ordered ZnSe₀.₄Te₀.₆ (No. 160)
functional: DFT (PBE)
electron effective mass: 0.08 m_0

Br₆FeRu, 2D sheet
functional: DFT (PBEsol)
remark: doubtful
lattice parameter along the a axis: 6.352 Å
average nearest-neighbour interatomic distance: 2.475 Å
thickness t measured between outermost atomic centres: 2.834 Å
shortest bond length from Br to its first coordination sphere: 2.469 Å
longest Br–neighbour distance in the first coordination sphere: 2.515 Å

Pb₂ZrTiO₆ (PZT 50/50) (No. 25), biaxial ε_∥ = +2.25%, (010) plane
functional: revPBE
theoretical minimum vertical band gap: 2.413 eV

Cu₂O₂Pb (No. 15), under biaxial strain of -2.25% in the (001) plane, other dimensions fixed
functional: DFT (PBE)
electron effective mass: 0.39 m_0